Calculated properties

With PBEsol, we obtain for HfTi3Si2Ge2 (Pm) a mean density of states in a window of roughly ±0.2 eV centred on E<sub>F</sub> of 0.294 states/eV per atom. Calculations on Sb<sub>3</sub>S<sub>4</sub> (C2/m) with r2SCAN+rVV10 yield a density of 4.678 g/cm³, a ⟨d<sub>NN</sub>⟩ of 2.607 Å, an a-axis length of 7.624 Å, a lattice constant b of 3.777 Å, a c-axis lattice parameter of 12.38 Å and an interaxial angle β in the conventional cell of 100.7 °. With r²SCAN, we obtain for CaMg2BN3 (I4/mmm) a volume per atom of 12.2 Å³/atom. Calculations on AgNi<sub>3</sub>Al<sub>4</sub> (P4/mmm) with PBEsol yield a lowest Γ-point phonon frequency excluding acoustic modes (imaginary reported as negative) of 105.4 cm-1. With SevenNet-l3i5 (machine-learned potential), we obtain for WGa<sub>12</sub> (Im-3) a Hill shear modulus of 10.29 GPa, an isotropic Young's modulus in the Voigt–Reuss–Hill (VRH) scheme of 29.05 GPa, an elastic stiffness constant C<sub>11</sub> of 65.96 GPa, an elastic stiffness constant C<sub>12</sub> of 49.98 GPa, an elastic stiffness constant C<sub>44</sub> of 12.18 GPa and a Poisson's ratio (Hill) of 0.412. With HSE06+D3, we obtain for C<sub>20</sub>F<sub>14</sub>N<sub>4</sub> (P-1) (3 GPa) a theoretical electronic band gap of 2.46 eV. With CHGNet 0.3.0 (machine-learned potential), we obtain for Pt<sub>2</sub>CoRu<sub>5</sub>Al<sub>8</sub> (I4/mmm) a volume per atom of 13.6 Å³/atom. With PBEsol, we obtain for a sheet of WMoS3Te (+0.8% biaxial strain in its plane) (remark: doubtful) an IP of 5.90 eV.